an isolated pair of neutral F and Bi atoms (lowest electronic state found, relative to the separate atoms) was studied in scalar-relativistic LDA (remark: not checked against measurements), where its interaction energy (0.25 Å apart) equals 7241.7 eV, its interaction energy (0.3 Å apart) equals 4670.3 eV, its interaction energy (0.35 Å apart) equals 3157.2 eV, its interaction energy (0.4 Å apart) equals 2218.2 eV, its interaction energy (0.45 Å apart) equals 1598.7 eV and its interaction energy (0.5 Å apart) equals 1170.7 eV.
Within HSE06 on r2SCAN+rVV10 geometries, a free-standing (001) film of 8 cation layers cut from polar orthorhombic (Pca21) Hf0.5Zr0.5O2 (polar axis c, Hf and Zr in alternate planes, with 2 × (O replaced by 2 F) on each face per 26 Å² cell, faces named by its polarization as cut) (remark: not checked against measurements) is found to have an energy of the crystal that it was cut from relative to the bulk monoclinic (P21/c) phase of 67.1 meV per cation.
gaseous RuH (name: ruthenium monohydride) was studied in ωB97M-V//ωB97X-D3(BJ), where its ground-state spin multiplicity equals 4.
Within HSE06 on r2SCAN+rVV10 geometries, a free-standing (-101) film of 3 cation layers cut from monoclinic (P21/c) ZrO2 (bare) (remark: not checked against measurements; the film left that phase as it relaxed, and what it became depends on the search; the k-mesh can miss a band edge) is found to have an ionisation energy (mean of both faces) of 7.83 eV, an electron affinity (mean of both faces) of 2.54 eV and a calculated band gap (counting any surface states) of 5.29 eV.
the polar Pca2₁ phase of Hf0.75Zr0.25O2 with 12.5 cat.% Al and compensating vacancies on 3.12% of O sites (unstressed, disorder represented by a single Hf21Zr7Al4O62 quasirandom cell) was studied in r2SCAN meta-GGA (remark: not checked against measurements), where its mean optical permittivity equals 4.53.
Within B2GP-PLYP-D3(BJ)//ωB97X-D3(BJ), the gas-phase dissociation IrCp(CO)(NH3) → IrCp(CO) + NH3 (remark: not checked against measurements; a ground state's spin is unsure) is found to have a bond dissociation energy at 0 K of 1.73 eV.
Within DFT (PBEsol), a Cl atom occupying a C lattice site in 4H-SiC (4H polytype, +3 charge state at the carbon h site) (remark: from a small supercell, whose images affect the defect strongly) is found to have an on-site force constant of Cl (softest direction) of 10.1 eV/Å², an on-site force constant of Cl (intermediate direction) of 10.2 eV/Å² and an on-site force constant of Cl (stiffest direction) of 10.2 eV/Å².
The band of the antisymmetric Hf-O stretch of OH bonded to two Hf (mixed with the skeletal bend at Hf bonded to seven O; one mode per cell) at the reacting site after the step O-H* + HfI4 → O-HfI3* + HI on hydroxylated (-111)-oriented monoclinic HfO2 surface with 2.3 × 10¹⁴ terminal and 2.3 × 10¹⁴ bridging OH per cm² (simulation cell of 1.3 nm²) was studied in r2SCAN+rVV10 (remark: not checked against measurements; the product may have lower forms; less sure, as it couples to atoms that were held), where its infrared intensity (per cell, field normal to the surface) equals 0.1 km/mol.
SiMe3Cl adsorbed on TiN(111), with a full layer of NH in the places of the next N (1.08 intact molecules per nm²) was studied in RPA@PBEsol//r2SCAN+rVV10 (remark: not checked against measurements; an idealized termination), where its adsorption energy (negative if bound) equals -0.38 eV.
V_O in TiN(001)/m-HfO2(010)/TiN(001) with 3.7×10¹⁴ cm⁻² extra O (distance to the outermost electrode plane 4.3 Å, interface 2, in HfO2 (monoclinic), coordination 4 Hf, sheet density 9.4×10¹³ cm⁻²) was studied in r2SCAN meta-GGA (remark: one site in one model; includes a wider rearrangement of the stack; only its sign was checked against measurements), where its shift of the electron barrier (positive if the effective work function rises) equals -0.22 eV.
A Zn atom (neighbours O at 1.89, 2.04, 2.15, 2.19 and 2.47 Å; H at 1.78 Å; nearest metal Zn at 2.50 Å; 1.78 Å from the defect) at interstitial H (charge 0; as H on metal; nearest metals Zn at 1.8 Å, Zn at 1.8 Å, Zn at 1.8 Å, In at 2.9 Å and Zn at 3.3 Å) in amorphous InGaZnO_x (In/Ga/Zn molar ratio 5/1/6) was studied in HSE06 on r2SCAN geometries (remark: a learned potential made the glass; the structure isn't a minimum in HSE06; the isotropic part lacks core polarization; this form is never the stable one in HSE06), where its isotropic ⁶⁷Zn hyperfine coupling equals -26.2 MHz, its principal ⁶⁷Zn hyperfine value (smallest in size) equals -13.9 MHz, its principal ⁶⁷Zn hyperfine value (middle in size) equals -28.6 MHz and its principal ⁶⁷Zn hyperfine value (largest in size) equals -36.1 MHz.
Within B2GP-PLYP-D3(BJ)//ωB97X-D3(BJ), the gas-phase dissociative ionization e⁻ + In(vinyl) → In⁺ + C2H3 + 2 e⁻ (remark: not checked against measurements) is found to have a thermochemical threshold energy at 0 K of 8.36 eV.
Within RPBE on r2SCAN geometries, W migration by the vacancy mechanism in Zr (space group P63/mmc) (on Zr's site, paired with a vacancy of Zr) (remark: the same calculation in r2SCAN missed its lab check on differences between solutes) is found to have an activation energy of diffusion with equilibrium vacancies of 2.69 eV and an activation energy of diffusion at a fixed vacancy concentration of 0.64 eV.
Within r2SCAN+rVV10, the reaction MoO2Br2 → MoOBr2* + O* on Mo (110), bare (supercell area of 1.12 nm²) (remark: a structure isn't fully relaxed; an unconfirmed saddle) is found to have a lower bound on the transition state's imaginary frequency of 85 cm-1.
Within rev-vdW-DF2 with HSE06 band edges, a Zn atom occupying a Sn lattice site in α-SnO (space group P4/nmm) (Δμi = 0 for all elements, relative to the elemental phases) (remark: an unsure finite-size correction; not checked against measurements) is found to have a formation energy with Fermi level in mid gap of 0.56 eV and a most stable charge with Fermi level in mid gap of 0.00 e.
the 34.3° [110] (-6 6 5)/(1 -1 -3) asymmetric tilt grain boundary in CsCl-type NiAl was studied in r2SCAN meta-GGA (remark: a lower structure may exist), where its radius of the largest interstitial hole, to the nearest nucleus equals 2.09 Å.
Within r2SCAN meta-GGA, N occupying the oxygen site in amorphous 3:2:1 In-Ga-Zn oxide (q = 0, N bound to Ga (1.90 Å), In (2.11 Å) and In (2.13 Å)) (remark: a learned potential made the glass) is found to have a Bader charge of that N of -1.17 e.
Within r2SCAN+rVV10, La-doped rutile TiO2 with 2 La replacing Ti and 1 O vacancy per 8 formula units (lowest-energy configuration found, (001) film under +2% biaxial strain, space group P1) (remark: not checked against measurements; the rutile cell is partly reconstructed) is found to have a strain energy relative to the stress-free cell of 15.7 meV per formula unit and a mean in-plane stress (positive if tensile) of 3.1 GPa.
Within DFT-LDA, La-doped wurtzite Al0.67Sc0.33N with La on 8.33% of cation sites ((0001) layer biaxially strained by +2%, one Al28Sc16La4N48 quasirandom cell, no configurational averaging) (remark: the same calculation in r2SCAN+rVV10 missed its lab check) is found to have an optical permittivity perpendicular to c of 5.98 and an optical permittivity along c of 6.20.
The 1/2⟨110⟩{001} edge dislocation in BAs (space group F-43m) (Burgers vector 1/2⟨110⟩, line along ⟨110⟩, glide plane (001), core structure: 5/7 ring, dipole array with cores 16 Å apart) was studied in r2SCAN meta-GGA (remark: not checked against measurements; the crystal between the cell's cores is strongly sheared), where its smallest bond angle (at the B core) equals 94 degrees, its largest bond angle (at the B core) equals 132 degrees, its lowest change in an atom's Voronoi volume from the bulk (at the B core) equals -13.5 % and its highest change in an atom's Voronoi volume from the bulk (at the B core) equals 24.4 %.
Within LAK on r2SCAN geometries, an O atom (bonded to 3 In and 1 Zn; 3.39 Å from the defect) at interstitial H (charge +1; as a hydroxyl; nearest metals Ga at 2.3 Å, Zn at 2.5 Å, In at 2.7 Å, Ga at 2.7 Å and Zn at 2.8 Å) in amorphous InGaZnO_x (In/Ga/Zn molar ratio 2/1/1) (remark: such values missed their lab check; a learned potential made the glass) is found to have a quadrupole coupling C_Q of ¹⁷O of -1.25 MHz.
Within DD-RSH-CAM, a vanadium atom occupying a Sn lattice site in cassiterite (SnO2) (remark: this method missed its lab check on levels) is found to have an emission width at 300 K (electron capture at charge +1) of 0.70 eV.
Within RPBE-D3(0) on r2SCAN+rVV10 geometries, one H2 molecule on free-standing monolayer 1H-MoS2 with two S vacancies, one in each face and as close as they can be (remark: r2SCAN+rVV10 missed its lab check on the few such cases measured; the gas bonds to the opening on its way, and may stay there; the molecule splits and forms again on the way; the molecule can also react with the sheet; partly strain, at r2SCAN+rVV10's lattice constant) is found to have an energy relative to the free gas (at the transition state for passing through) of 0.89 eV and a barrier to pass through the sheet from its physisorption well of 0.97 eV.
An In atom (bonded to 6 O; 3.94 Å from the defect) at an O vacancy holding one H (charge -1; as H on metal; the missing O was bonded to 3 In and 1 Zn; nearest metals In at 1.9 Å, In at 2.2 Å, In at 2.2 Å, In at 2.4 Å and Zn at 2.9 Å) in amorphous InGaZnO_x (In/Ga/Zn molar ratio 4/2/3) was studied in r2SCAN meta-GGA (remark: not checked against measurements; a learned potential made the glass; it may ionize in a larger cell; metals trap two of the electrons, and in HSE06 such forms are almost never as stable as charge +1; without the cell's charged background, about 0.2 eV higher per unit of positive charge; with the core hole its sign may differ), where its initial-state In 1s binding-energy shift (relative to its element's mean in the defect-free film) equals -0.13 eV and its initial-state In 1s binding-energy shift (relative to the same atom without the defect) equals 0.09 eV.
Within r2SCAN meta-GGA, an O atom (bonded to 2 Ga and 1 Zn at 1.85 to 1.91 Å) in low-density amorphous InGaZnO4 (4.75 g/cm³) (pristine, quenched model 6) (remark: such values missed their lab check; a learned potential made the glass) is found to have a quadrupole coupling C_Q of ¹⁷O of 5.96 MHz and a field-gradient asymmetry η of 0.33.
an adsorbed Cl atom on Si-terminated tetragonal MoSi2(112) in the presence of preadsorbed N (9.7 atoms nm⁻²) (A = 1.24 nm²) was studied in rev-vdW-DF2 (remark: this method missed its lab check on clean surfaces; the surface itself rearranges; the layer has a lower arrangement that the search missed; may include a further rebuilding of the surface), where its adsorption energy (negative if bound) equals -4.13 eV and its change in adsorption energy from the clean surface (positive if weaker) equals -0.35 eV.
Within DFT (PBEsol), vacancy-compensated Ba-doped ZrO2 (monoclinic, P21/c) with 3.12% Ba on cation sites and 1.56% vacancies on O sites (on a (001) polar-phase template at +2% epitaxial strain, in its own energetically favored orientation, one Zr31BaO63 quasirandom configuration) (remark: not checked against measurements) is found to have an energy relative to the polar Pca21 film of -61.1 meV per formula unit.
Ga-substituted RuAl(100) (Al-terminated, one Al → Ga, site depth 5.8 Å) was studied in rev-vdW-DF2 (remark: this method missed its lab check on pure metals), where its substitution energy (Ga taken from gaseous GaH3 minus 3/2 H2, Al returned to solid Al) equals -0.76 eV.
Within ωB97M-V//ωB97X-D3(BJ), the unimolecular decomposition of the free WF5(NCO) cation to F + WF4(NCO)⁺ (remark: not checked against measurements) is found to have a dissociation energy at 0 K of 1.95 eV.
Within HSE06 ΔSCF on r2SCAN+rVV10 geometries, an O atom (in CHO2; bonded to C, and to Si of the surface) of reacted HCOOH (split into CHO2 (on Si) and H (on Si)) on Si(100)-p(2×2) (clean, buckled dimers) (surface coverage 0.85 nm⁻²) (remark: other products may be lower) is found to have a core-level O 1s binding energy (from the vacuum level of the adsorbate-free surface, calibrated to one measured line) of 537.65 eV.
Co migration by the vacancy mechanism in Ti2AlN (space group P63/mmc) (on Al's site, paired with a vacancy of Al) was studied in RPBE on r2SCAN geometries, where its magnetic moment of Co (in the lowest state) equals 1.21 μB.
the polar Pca2₁ phase of ZrO2 with 6.25 cat.% Y and compensating vacancies on 1.56% of O sites ((001) film, +1% biaxial strain, one Zr30Y2O63 SQS, lowest-barrier unconstrained switching path found, 32 f.u.) was studied in DFT (PBEsol) (remark: not checked against measurements), where its switching barrier equals 18.3 meV per formula unit.